First-principles data

Within DFT (r2SCAN), strontium vanadate chlorapatite (Sr<sub>5</sub>V<sub>3</sub>O<sub>12</sub>Cl) is found to have a band center of the strongest IR absorption of 805 cm^-1, an absolute infrared intensity of the most intense band of 5922 km/mol, an infrared intensity sum of 12618 km/mol and a highest LO frequency of the IR-active modes of 913 cm^-1. Within DFT (r2SCAN), SrCa2MgF8 (space group P2/m) is found to have a band center of the strongest IR absorption of 264 cm^-1, an absolute infrared intensity of the most intense band of 742 km/mol, an infrared intensity sum of 3186 km/mol and a highest LO frequency of the IR-active modes of 497 cm^-1. Within r2SCAN+U and HSE06, tetragonal Zn<sub>3</sub>CoFe<sub>8</sub>O<sub>16</sub> (space group P-4m2, No. 115) is found to have a band center of the strongest IR absorption of 319 cm^-1, an absolute infrared intensity of the most intense band of 8194 km/mol, an infrared intensity sum of 22233 km/mol and a highest LO frequency of the IR-active modes of 643 cm^-1. CsBa2Cr2F11 (space group I4/mmm) was studied in r2SCAN+U and HSE06, where its band center of the strongest IR absorption equals 529 cm^-1, its absolute infrared intensity of the most intense band equals 1656 km/mol, its infrared intensity sum equals 3757 km/mol and its highest LO frequency of the IR-active modes equals 648 cm^-1.